{"compound": "α-Al2O3", "space_group": "R-3c", "system": "Hf on Al's site next to Hf on Al's site, charge -2, atom: Hf with 6 O at 2.02 to 2.29 Å, part of the defect", "method": "r2SCAN ΔSCF", "remark": "such values missed their lab check, which had only other elements; the frozen core may make Hf's shifts 10 to 20% too large", "Hf 4f initial-state CLS vs. Hf_Al (q = +1) [eV]": -4.14}
{"compound": "monoclinic HfO2(001) on amorphous SiO2", "system": "Hf atom (bonded to 6 O at 2.04 to 2.17 Å; 2.2 Å from the defect's centre; 6.2 Å into the monoclinic HfO2 from the other interface) at an O vacancy (charge +1; spin moment 1 μB; 5.9 Å into the monoclinic HfO2 from the interface) in a stack", "method": "PBEsol ΔSCF on HSE06 geometries", "remark": "atoms' shifts narrowly missed their lab check; one small model of the interface; the frozen core made Hf's shifts 21% too large in test molecules", "initial-state binding-energy shift ΔE_init of Hf 4f w.r.t. the interior average of pristine monoclinic-phase HfO2 [eV]": 0.34}